Computed values

r²SCAN run on Ag3AsO3 (R3c, no. 161), under biaxial strain of +1.5% in the (0001) plane finished: calculated smallest valence-to-conduction band gap at the same k-point = 2.403 eV
rSCAN run on Cs4CdIn2Cl12 (R-3m, no. 166), fixed Cs4CdBi2Cl12 cell finished: calculated smallest valence-to-conduction band gap at the same k-point = 2.288 eV